Computed values

## monoclinic Sn4Si7C (Pm, monoclinic), -2% biaxial strain in the (010) plane
PET-OMAD-S (machine-learned potential) results
cell volume per atom: 21.5 Å³/atom

## rhombohedral Ga2B2P3Sb (R3m, rhombohedral)
PET-MAD-S 1.6 (machine-learned potential) results
compression modulus: 102 GPa

## Sr2Mn4PbSi3 (Amm2)
optB86b-vdW results
magnetization M: 0.76 μB per atom

## CoNiGe2Si2 (R3m)
r²SCAN results
mean density of states in a window of roughly ±0.2 eV centred on E_F: 0.189 states/eV per atom

## trigonal Ga4N2PAs (P3m1, trigonal), P3m1 order with 40% unlike pairs
GAM results
mean density of states in a window of roughly ±0.4 eV centred on E_F: 0.074 states/eV per atom

## tetragonal beryllium oxide (BeO) (P4_2/mnm, tetragonal), +1% biaxial strain in the (001) plane, other dimensions held
PET-OMAD-S+D3(BJ) (machine-learned potential) results
E_strained − E_unstrained: 1.989 meV atom⁻¹
average in-plane stress (σ_xx + σ_yy)/2 (tensile > 0): 4.450 GPa

## Ni5O8 (F-43m)
PBEsol+SOC results
magnetization M: 0.00 μB per atom

## triclinic Sc2W2BC2 (P1, triclinic), +1.6% biaxial strain in the (001) plane
HSE results
cell volume per atom: 13.6 Å³/atom

## monoclinic Mg2Ir2Ga3 (C2/m, monoclinic), +1.2% biaxial strain in the (001) plane
GGA-PBEsol results
cell volume per atom: 16.9 Å³/atom

## rhombohedral Mg2In3 (R-3m, rhombohedral), -3% biaxial strain in the (11-20) plane
r²SCAN results
cell volume per atom: 23.3 Å³/atom

## trigonal Ba2GeTe3 (P-3m1, trigonal), on the lattice of Ba2SnTe3
r²SCAN0 results
calculated VBM–CBM gap: 2.52 eV

## monoclinic Ti5W3C2N2 (C2, monoclinic)
r²SCAN results
cell volume per atom: 12.6 Å³/atom

## hexagonal LuAgPb (P6_3mc, hexagonal)
PET-OMat-S (machine-learned potential) results
cell volume per atom: 24.4 Å³/atom

## MoPt3 (Pm-3m)
GGA-PBEsol results
magnetization M: 0.43 μB per atom

## triclinic La4Ni3PtO10 (P-1, triclinic), -2% biaxial strain in the (001) plane
HSE results
calculated VBM–CBM gap: 2.80 eV

## tetragonal Ag6CdGe (P4/mmm, tetragonal)
r²SCAN results
cell volume per atom: 17.6 Å³/atom

## rhombohedral LaCdPS (R-3m, rhombohedral)
r²SCAN results
ΔH_f: -1.39 eV per atom

## tetragonal carbon ditelluride (CTe2) (P4_2/mnm, tetragonal)
DFT-LDA results
reciprocal of the direction-averaged inverse hole effective mass: 0.554 mₑ

## trigonal Ca3Al3Sn2SbO14 (P321, trigonal)
HSE results
ΔH_f: -2.48 eV per atom

## hexagonal LiBa2AgP2 (P-6m2, hexagonal)
AM05 results
remark: without LO-TO splitting
highest-frequency Γ mode without LO–TO splitting: 364 cm⁻¹

## trigonal Ga6P2AsSb3 (P3m1, trigonal), +2% biaxial strain in the (0001) plane, other dimensions held
MS-B86bl results
E_strained − E_unstrained: 9.938 meV atom⁻¹
average in-plane stress (σ_xx + σ_yy)/2 (tensile > 0): 2.922 GPa

## cubic MoCo2Al (Fm-3m, cubic)
GGA-PBEsol results
remark: doubtful
spin polarization near E_F: -5.17 %

## ilmenite-type MgGeO3 (R-3), -0.5% uniaxial strain along [1-100]
AM05 results
electron effective mass: 0.33 mₑ

## triclinic Co8P8Te5Se3 (P1, triclinic), -2% biaxial strain in the (001) plane
GGA-PBEsol results
remark: doubtful: the cell isn't fully relaxed
cell volume per atom: 15.1 Å³/atom